First-principles data

BC8 Ge, neutral monovacancy, 32-atom cell
functional: PBEsol
density of states within about 0.4 eV of the Fermi level: 0.243 states/eV per atom